Calculated properties

formula & symmetry & system & theory & remark & result \\
\hline
α-quartz SiO2(0001) with 9.7 F per nm² & - & recoil ejection of F from the surface, fluorine at the very top of the slab, attached through 1 F–Si bond, recoiling perpendicularly outward, 0 K, 1.44 nm² cell & RPBE on r2SCAN geometries & not checked against measurements & vertical dissociation energy for removing a neutral fluorine atom at fixed geometry 6.68 eV \\
InGaZnO$_{4}$ (amorphous, low density, 5.53 g/cm³) & - & O atom (bonded to 2 Ga and 1 Zn; 3.46 Å from the defect) at interstitial H (charge +1; as a hydroxyl; nearest metals Ga at 2.4 Å, In at 2.7 Å, Ga at 2.8 Å, Zn at 2.9 Å and Ga at 2.9 Å) & DFT-r2SCAN & such values missed their lab check; a learned potential made the glass & ¹⁷O NMR quadrupolar coupling parameter C_Q 4.94 MHz; η (EFG) 0.34 \\
a free-standing (100) film of 8 cation layers cut from polar orthorhombic (Pca21) Hf0.5Zr0.5O2 & - & polar axis c, Hf and Zr in alternate planes, in-plane lattice relaxed, with areas as cut, bare, faces named by its polarization as cut & one-shot HSE06 on r2SCAN+rVV10 orbitals and geometries & not checked against measurements; the film left that phase as it relaxed, and what it became depends on the search; the k-mesh can miss a band edge & ionisation energy of the positively polarised face 9.12 eV; ionization potential of the negatively polarized surface 9.12 eV; electron affinity of the positive polar surface 3.40 eV; depth of the conduction band minimum below the vacuum level of the negative polar face 3.39 eV; calculated electronic band gap (counting any surface states) 5.72 eV \\
Si(100)-(2×1), with one NH2 and one H on each dimer, and every NH2 on the same side of the row & - & reaction aniline → NHPh* + H* (by N-H scission, opening one of the surface's Si-Si bonds), 1.18 nm² cell & r2SCAN+rVV10 & the saddle covers only part of the step & d$_{TS}$(H–Si) of the bond formed in the reaction 2.34 Å; d$_{TS}$(N–Si) of the bond formed in the reaction 1.98 Å; d$_{TS}$(N–H) of the bond cleaved in the reaction 1.04 Å; interatomic Si–Si distance at the TS for a bond that breaks 3.28 Å; lower limit of the transition-state imaginary frequency 119 cm⁻¹; ZPE(TS) − ZPE(separated reactants) 0.04 eV \\
β-phase Si$_{3}$N$_{4}$ (0001) surface with areal densities of 6.0 NH$_{2}$/nm² and 6.0 NH/nm² & - & gain peak (mostly the symmetric N-H stretch of weakly hydrogen-bonded NH2 bonded to Si) in the infrared difference spectrum (after less before, reacting groups only, field normal to the surface, 20 cm-1 line width) of the step N-H* + SiMe2(NMe2)2 → N-SiMe2(NMe2)* + HNMe2, computational cell 1.5 nm² in area & r2SCAN+rVV10 & not checked against measurements; the product may have lower forms & IR band strength gained per cell, quoted for a single line with the same peak height 31 km/mol \\
ferroelectric LiTaO3 & R3c & interstitial Ar & DFT-r2SCAN & the guest may have taken a host atom's site & r$_{min}$(Ar–Li), charge state q = +4 2.19 Å; r$_{min}$(Ar–Li), charge state q = +3 2.18 Å; r$_{min}$(Ar–Li), charge state q = +2 2.20 Å; r$_{min}$(Ar–O), charge state q = 0 2.40 Å \\
methyl-terminated OSG (SiCOH) with Me/Si ≈ 0.33 (Si$_{30}$C$_{10}$O$_{55}$H$_{30}$ cell) & - & one NH3 molecule, most favorable site in one cell, center to nearest glass atom 2.68 Å before insertion, shortest contact after insertion 2.51 Å for H–H, no thermal motion & r2SCAN+rVV10 & the glass is a bond-switching model & highest harmonic frequency of the guest (host atoms fixed) 3560 cm⁻¹; harmonic wavenumber ν̃ of the 2nd highest guest mode in a rigid glass matrix 3550 cm⁻¹; 3rd highest harmonic frequency of the guest (host atoms fixed) 3430 cm⁻¹; ω$_{harm}$ of the guest (4th highest mode, fixed host) 1640 cm⁻¹; ω$_{harm}$ of the guest (5th highest mode, fixed host) 1630 cm⁻¹; ω$_{harm}$ of the guest (6th highest mode, fixed host) 1080 cm⁻¹ \\
(10-10) surface of fluorinated wurtzite-type ZnO, 11.9 F atoms/nm² & - & reaction Zn* + 2 F* + pyridine(g) → Zn vacancy + ZnF2(py)(g) (py = pyridine) at a top Zn atom (originally bonded to 4 F and 1 O), periodic surface cell, 1.34 nm² in area & HSE06-D3(BJ)//r2SCAN+rVV10 & not checked against measurements; the surface is metastable, as it has a lower form & overall reaction energy per atom removed 1.46 eV \\